DFT results

Formula  Space group  System  Functional  Result
ordered Ga0.25Al0.75N  R-3m, No. 166  -0.75% [1-100] uniaxial strain  DFT (PBEsol)  lowest optical-branch frequency at the BZ center (negative for an imaginary mode) 148.9 cm-1; average κL at room temperature 20.08 W/(m·K); lattice thermal conductivity perpendicular to the c axis at room temperature 24.15 W/(m·K); κL along the c axis at room temperature 11.93 W/(m·K); κl,avg (300 K, no isotope scattering) 20.20 W/(m·K)
Ag3Na3As2  R-3m, No. 166  -  DFT (PBEsol)  GH 13.33 GPa; Hill-averaged Young's modulus 35.48 GPa; elastic tensor component C11 65.14 GPa; elastic tensor component C12 21.29 GPa; elastic tensor component C13 20.25 GPa; elastic tensor component C33 60.32 GPa